Simulation summary

| formula | symmetry | case | method | result |
|---|---|---|---|---|
| MgMnNi2 | Fm-3m, No. 225 | double counting: fixed, kelvin: 600 | PBEsol+DMFT at 600 K with a fixed double counting | magnetic ions' share of the states at the poorer edge of the gap by DMFT, taken as 0 if there is no gap or a wide band sets it 0.0 % |
| Ta3Fe5B2 | P4/mbm, No. 127 | double counting: fixed, kelvin: 600 | PBEsol+DMFT at 600 K with a fixed double counting | magnetic ions' share of the states at the poorer edge of the gap by DMFT, taken as 0 if there is no gap or a wide band sets it 0.0 % |
| Mn2O3 | R-3 | double counting: following, kelvin: 600 | PBEsol+DMFT at 600 K | magnetic ions' share of the states at the poorer edge of the gap by DMFT, taken as 0 if there is no gap or a wide band sets it 35 % |
| Mn2Os | Pnma, No. 62 | double counting: fixed, kelvin: 600 | PBEsol+DMFT at 600 K with a fixed double counting | magnetic ions' share of the states at the poorer edge of the gap by DMFT, taken as 0 if there is no gap or a wide band sets it 0.0 % |
| NbMnSi | P-62m, No. 189 | j: 0.89, double counting: fixed, kelvin: 600 | PBEsol+DMFT at 600 K with J = 0.89 eV and a fixed double counting | magnetic ions' share of the states at the poorer edge of the gap by DMFT, taken as 0 if there is no gap or a wide band sets it 0.0 % |
| KPdF3 | Pnma, No. 62 | double counting: following, kelvin: 600 | PBEsol+DMFT at 600 K | magnetic ions' share of the states at the poorer edge of the gap by DMFT, taken as 0 if there is no gap or a wide band sets it 74 % |
| Li2CoSiO4 | I-4 | double counting: following, kelvin: 600 | PBEsol+DMFT at 600 K | magnetic ions' share of the states at the poorer edge of the gap by DMFT, taken as 0 if there is no gap or a wide band sets it 84 %; mean lasting moment of the Co atoms by DMFT 2.9 μB |
| Li2CrSiO4 | P-42c, No. 112 | double counting: following, kelvin: 600 | PBEsol+DMFT at 600 K | magnetic ions' share of the states at the poorer edge of the gap by DMFT, taken as 0 if there is no gap or a wide band sets it 79 % |
| MnCu4Sn | F-43m, No. 216 | - | PBEsol+DMFT at 600 K with a fixed double counting | magnetic ions' share of the states at the poorer edge of the gap by DMFT, taken as 0 if there is no gap or a wide band sets it 0.0 %; mean lasting moment of the Mn atoms by DMFT 3.8 μB |
| Li2Fe3Ni9Si4P3 | P-6, No. 174 | double counting: fixed, kelvin: 300 | PBEsol+DMFT at 300 K with a fixed double counting | magnetic ions' share of the states at the poorer edge of the gap by DMFT, taken as 0 if there is no gap or a wide band sets it 0.0 % |
| clinopyroxene CaCoSi2O6 | - | double counting: following, kelvin: 600 | PBEsol+DMFT at 600 K | magnetic ions' share of the states at the poorer edge of the gap by DMFT, taken as 0 if there is no gap or a wide band sets it 80 %; mean lasting moment of the Co atoms by DMFT 2.9 μB |
| O3-KCrS2 | - | double counting: following, kelvin: 600 | PBEsol+DMFT at 600 K | magnetic ions' share of the states at the poorer edge of the gap by DMFT, taken as 0 if there is no gap or a wide band sets it 60 %; mean lasting moment of the Cr atoms by DMFT 3.1 μB |